Computed values

At the DFT-PBEsol level, IrRhSc$_{2}$ (space group P4/mmm) shows a formation energy of -1.01 eV/atom.

According to DFT (r2SCAN), V$_{4}$PbO$_{12}$ (space group Pbcn) has a formation energy of -2.15 eV/atom.